First-principles data

compound	system	theory	remark	isotropic ⁶⁷Zn hyperfine coupling constant [MHz]	principal value of A(⁶⁷Zn) with the smallest magnitude [MHz]	⁶⁷Zn hyperfine coupling Ayy (intermediate-magnitude principal value) [MHz]	largest-magnitude principal component of the zinc-67 hyperfine interaction [MHz]
non-crystalline In–Ga–Zn oxide with [In]:[Ga]:[Zn] = 2:3:1	Zn atom (neighbours O at 1.87, 1.93 and 1.99 Å; nearest metal Ga at 3.06 Å; 2.1 Å from the defect) at an O vacancy with one H 3.0 Å away (charge 0; as H on metal; the missing O was bonded to 2 Ga and 1 Zn; the metals nearest to the vacant site are Zn at 2.1 Å, In at 2.1 Å, In at 2.5 Å, Ga at 3.2 Å and Ga at 3.6 Å)	LAK on r2SCAN geometries	not checked against measurements; a learned potential made the glass; the isotropic part lacks core polarization; this form is never the stable one in HSE06	14.1	8.3	12.1	21.9